{"compound": "atomic cobalt at the coherent boundary between (111)-oriented Cu and two-layer h-BN", "system": "one solute atom per 0.66 nm², matched at 1:1 surface cells, rotated by 0°, BN strained by 0.7% and 0.7%", "method": "r²SCAN+rVV10", "remark": "not checked against measurements; an idealized interface, with no sites tried inside the BN", "lowest segregation energy, referenced to a substitutional site in bulk Cu (negative values favour segregation) [eV]": 0.01}
{"compound": "Ga at the coincidence interface of Cu(111) with O-terminated α-quartz SiO2(0001)", "system": "substituting for Cu 1.4 Å from the interface plane, one solute atom per 0.66 nm², matched at 4:1 surface cells, rotated by 0°, SiO2 strained by 2.8% and 2.8%", "method": "r²SCAN", "remark": "not checked against measurements; an idealized interface, with no sites tried inside the SiO2", "E_seg relative to a substitutional site in bulk Cu (negative if bound) [eV]": 0.02}
{"compound": "Ga at the Σ3 (112)[1-10] symmetric tilt grain boundary in fcc Cu", "system": "one solute atom per 0.63 nm²", "method": "PBEsol", "remark": "the same calculation in r2SCAN missed its lab check", "lowest segregation energy, referenced to a substitutional site in bulk Cu (negative values favour segregation) [eV]": -0.08}
{"compound": "bromine segregated at the Cu(111)∥Ru(0001) coincidence interface", "system": "one solute atom per 0.72 nm², matched at 13:12 surface cells, rotated by 16.1°, Ru strained by -2.7% and -2.7%", "method": "PBEsol", "remark": "not checked against measurements; an idealized interface, with no sites tried inside the Ru", "lowest segregation energy, referenced to a substitutional site in bulk Cu (negative values favour segregation) [eV]": -0.42}
{"compound": "Mo segregated to the coincidence interface between Cu(111) and N-terminated wurtzite AlN(000-1)", "system": "one solute atom per 0.72 nm², matched at 13:9 surface cells, rotated by 13.9°, AlN strained by -2.2% and -2.2%", "method": "PBEsol", "remark": "not checked against measurements; an idealized interface, with no sites tried inside the AlN; the cell's two interfaces act on each other across the thin layer", "lowest segregation energy, referenced to a substitutional site in bulk Cu (negative values favour segregation) [eV]": -0.73}
{"compound": "Au at the coincidence heterointerface formed by Ta-terminated trigonal Ta2N(0001) and Cu(111)", "system": "substituting on the most compressed Cu site, one solute atom per 0.72 nm², matched at 13:9 surface cells, rotated by 13.9°, Ta2N strained by -1.2% and -1.2%", "method": "r²SCAN", "remark": "not checked against measurements; an idealized interface, with no sites tried inside the Ta2N", "E_seg relative to a substitutional site in bulk Cu (negative if bound) [eV]": 0.55}
{"compound": "Ag at the Cu(111)/TiN(111) coincidence interface with Ti-terminated TiN", "system": "most stable interstitial site that displaces no host atom, one solute atom per 0.66 nm², matched at 4:3 surface cells, rotated by 30°, TiN strained by -2.4% and -2.4%", "method": "r²SCAN", "remark": "not checked against measurements; an idealized interface, with no sites tried inside the TiN", "E_seg relative to a substitutional site in bulk Cu (negative if bound) [eV]": 1.35}